With LAK on r2SCAN+rVV10 geometries, we obtain for γ-InSe (R3m) with 3.12 % of the In atoms substituted by Ge, i.e. 5.3×10²⁰ Ge per cm³ (bulk layered crystal, periodic array of neutral dopants, site beside 3 Se and 1 In (in its layer's upper half, along z), at the undoped r2SCAN+rVV10 lattice, site symmetry 3m, no spin-orbit coupling) (remark: not checked against measurements; another form is close in energy, and other methods may prefer it) a calculated mean energy of the in-gap dopant band (majority spin, VBM = 0) of 0.87 eV, a calculated E_bottom(in-gap impurity band, majority spin) − E_V of 0.71 eV, a calculated in-gap impurity band (IB) upper edge for majority spin (VBM = 0) of 0.92 eV, an in-gap impurity band filling (majority spin) of 100 %, a Ge contribution to the majority-spin impurity band in the band gap of 22 % and a projection of the spin-up (majority) in-gap impurity band onto the atoms adjacent to Ge of 49 %.
Calculations on SiGe (F-43m) with V on 6.25% of the Ge sites (1.5×10²¹ cm⁻³) (ordered alloy, periodic array of neutral dopants, at the undoped r2SCAN lattice, no spin-orbit coupling) with TASK on r2SCAN geometries (remark: not checked against measurements) yield a calculated mean energy of the in-gap dopant band (majority spin, VBM = 0) of 1.16 eV, a calculated E_bottom(in-gap impurity band, majority spin) − E_V of 1.01 eV, a calculated in-gap impurity band (IB) upper edge for majority spin (VBM = 0) of 1.59 eV, an in-gap impurity band filling (majority spin) of 0.0 %, a V contribution to the majority-spin impurity band in the band gap of 58 % and a projection of the spin-up (majority) in-gap impurity band onto the atoms adjacent to V of 10 %.
Calculations on γ-InSe (R3m) with Ge on 2% of the In sites (3.4×10²⁰ cm⁻³) (bulk layered crystal, periodic array of neutral dopants, site beside 3 Se and 1 In (in its layer's upper half, along z), at the undoped r2SCAN+rVV10 lattice, site symmetry 3m, no spin-orbit coupling) with TASK on r2SCAN+rVV10 geometries (remark: not checked against measurements; another form is close in energy, and other methods may prefer it) yield a calculated mean energy of the in-gap dopant band (majority spin, VBM = 0) of 1.05 eV, a calculated E_bottom(in-gap impurity band, majority spin) − E_V of 0.94 eV, a calculated in-gap impurity band (IB) upper edge for majority spin (VBM = 0) of 1.07 eV, an in-gap impurity band filling (majority spin) of 100 %, a Ge contribution to the majority-spin impurity band in the band gap of 23 % and a projection of the spin-up (majority) in-gap impurity band onto the atoms adjacent to Ge of 48 %.
Calculations on crystalline Si3Ge (P-4m2) with 7.5×10²⁰ cm⁻³ of Mn impurities at 6.25% Ge-site occupancy (ordered alloy, periodic array of neutral dopants, at the undoped r2SCAN lattice, no spin-orbit coupling) with LAK on r2SCAN geometries (remark: not checked against measurements; the valence band edge is ill-defined) yield a calculated mean energy of the in-gap dopant band (majority spin, VBM = 0) of 0.54 eV, a calculated E_bottom(in-gap impurity band, majority spin) − E_V of 0.35 eV, a calculated in-gap impurity band (IB) upper edge for majority spin (VBM = 0) of 0.81 eV, an in-gap impurity band filling (majority spin) of 0.0 %, a Mn contribution to the majority-spin impurity band in the band gap of 29 % and a projection of the spin-up (majority) in-gap impurity band onto the atoms adjacent to Mn of 26 %.